Simulation summary

At the ωB97M-V without VV10//ωB97X-D3(BJ) level, gaseous SbH2(NH2) (name: amidodihydridoantimony) shows an electric dipole moment of 1.00 D. At the ωB97X-D3(BJ) level, gaseous Ta(HCOO)Br4 shows an electric dipole moment of 1.59 D.